DFT results

Na$_{2}$Li$_{3}$AuS$_{3}$ [No. 12], element: Au by r2SCAN, harmonic → single-axis r.m.s. atomic displacement √⟨u²⟩ of Au at T = 298 K (r2SCAN meta-GGA) 0.114 Å
LiAuF$_{4}$ (lithium tetrafluoroaurate) [No. 15], element: Au by r2SCAN, harmonic → single-axis r.m.s. atomic displacement √⟨u²⟩ of Au at T = 298 K (r2SCAN meta-GGA) 0.106 Å